Calculated properties

## H2O2 adsorbed on Ir(111) precovered with 2.5 Me-amd per nm², 1.61 nm² cell, Me-amd: N,N'-dimethylacetamidinate
optB88-vdW//rev-vdW-DF2 results
remark: the same calculation in rev-vdW-DF2 missed its lab check on clean surfaces; the clean surface's cell may differ in width; it binds differently on the clean surface
change in adsorption energy from the clean surface (positive if weaker): -0.29 eV